Crystal & Space group & Theory & Remark & Sr$_{2}$Ir$_{2}$AlSi–Sr$_{2}$Ir$_{2}$SnSi mixing energy (P4mm endmembers as reference) [meV/atom] \\
\hline
tetragonal SnAlIr$_{4}$Sr$_{4}$Si$_{2}$ & I4mm & LDA & doubtful: it includes the strain energy of another functional's geometry & 1.818 \\